Simulation summary

Q: What does PBEsol give for the (112̄0) facet of GaAl₂PAs₂ in P3m1 (4.0 Å film)?
A: The surface energy is 0.67 J/m2.

Q: What does MACE-MPA-0 (machine-learned potential) give for the (112̄0) facet of ScCu₂GaO₄ in P3̄m1 (4.6 Å film)?
A: The surface energy is 1.00 J/m2.

Task: estimate the PET-OMat-S (machine-learned potential) result for the (112̄0) facet of ZrSiC₂ in R3m (8.2 Å film).
Answer: surface energy 1.11 J/m2

Q: What does r2SCAN+rVV10 give for the (001) surface of wolframite InTaO4 in P2/c (5.2 Å film)?
A: The surface energy is 1.61 J/m2.